Computed values

When Sn<sub>3</sub>SiC<sub>4</sub> (space group P-43m, cubic) is calculated with DFT-LDA (remark: doubtful: it includes the strain energy of another functional's geometry), the mixing enthalpy with respect to F-43m SiC and F-43m SnC is 60.14 meV atom⁻¹.